Calculated properties

compound & symmetry & system & theory & bulk modulus [GPa] & experimental value \\
\hline
Sn₂VWS₈ & No. 12 & - & MACE-MPA-0 (machine-learned potential) & 38 & - \\
Sn₂ZnMgO₆ & No. 8 & - & MACE-MPA-0+D3(BJ) (machine-learned potential) & 97 & - \\
Zn₄Pb₄S₇Se & No. 8 & - & PET-OMat-S (machine-learned potential) & 43 & - \\
NiCu2Al2 & R3m & - & SevenNet-l3i5 (machine-learned potential) & 151 & - \\
Al₂AsSb & No. 115 & - & PBEsol & 62 & - \\
PbSe & No. 225 & using the PbS cell parameters & PBE & 72 & unstrained PbSe (Fm-3m): bulk modulus 50 GPa \\
Cr₄Ti₄CN₇ & No. 38 & - & MACE-MPA-0 (machine-learned potential) & 177 & - \\
Si₃As₄ & No. 215 & using the Ge₃As₄ cell parameters & LDA & 51 & - \\
IrPd2NiSi4 & Pm & - & PET-OMat-S (machine-learned potential) & 163 & - \\
SnZrGe₂O₈ & No. 65 & - & SevenNet-0 (machine-learned potential) & 195 & - \\
PdSrO₂ & No. 123 & - & PBEsol & 122 & - \\
CuNa2SbI6 & P4/m & - & PET-MAD-S 1.6 (machine-learned potential) & 24 & - \\